HSE gives Mn2RhB2 (Cmmm, no. 65) a lowest q = 0 optical phonon frequency ν_opt (minus sign if imaginary) of 193.0 cm^-1.
GGA-PBEsol predicts that KAs4O6I (P6/mmm) has a lowest q = 0 optical phonon frequency ν_opt (minus sign if imaginary) of 40.11 cm^-1.
GGA-PBEsol predicts that Nb3Au2 (I4/mmm, no. 139) (+2.4% biaxial strain in the (001) plane, other dimensions held) has a lowest q = 0 optical phonon frequency ν_opt (minus sign if imaginary) of 87.98 cm^-1.
GGA-PBEsol gives Sc3PdAg2 (P4/mmm, no. 123) a lowest q = 0 optical phonon frequency ν_opt (minus sign if imaginary) of 75.57 cm^-1, a phonon-limited in-plane resistivity ρab at 300 K of 20.47 μΩ·cm, a phonon-limited resistivity along the c axis at 300 K of 26.27 μΩ·cm, a λep of 0.421 and a 300 K electron mean free path of 4.616 nm.
PET-MAD-S 1.6 (machine-learned potential) predicts that Na2CaZnF6 (Fm-3m) has a lowest q = 0 optical phonon frequency ν_opt (minus sign if imaginary) of -136.3 cm^-1.
PET-OMAD-S (machine-learned potential) gives CdHg4S5 (I-4) a lowest q = 0 optical phonon frequency ν_opt (minus sign if imaginary) of 24.88 cm^-1.
HSE gives Sr2SnPbSi (Pm, no. 6) (+2.4% biaxial strain in the (010) plane) a lowest q = 0 optical phonon frequency ν_opt (minus sign if imaginary) of 49.77 cm^-1.
GGA-PBEsol predicts that ditantalum pentoxide (Ta2O5) (C2/m, no. 12) has a lowest q = 0 optical phonon frequency ν_opt (minus sign if imaginary) of 95.00 cm^-1 and a direction-averaged n(0) of 1.936. Experimentally, Ta2O5 (phase not stated) has a refractive index of 2.28 (at 400 nm).
r²SCAN gives Cu3InC (Pm-3m, no. 221) (on the lattice of Ni3InC) (remark: doubtful) a lowest q = 0 optical phonon frequency ν_opt (minus sign if imaginary) of 75.85 cm^-1.
r²SCAN predicts that ordered ZnS0.2Se0.8 (R3m, no. 160) (-2.4% biaxial strain in the (11-20) plane) has a lowest q = 0 optical phonon frequency ν_opt (minus sign if imaginary) of 38.24 cm^-1.
rVV10 predicts that GeIBr2 (C2/m, no. 12) (at 2 GPa) has a lowest q = 0 optical phonon frequency ν_opt (minus sign if imaginary) of 25.93 cm^-1.
r²SCAN predicts that Au2InGaTe4 (I-42m, no. 121) has a lowest q = 0 optical phonon frequency ν_opt (minus sign if imaginary) of 11.15 cm^-1.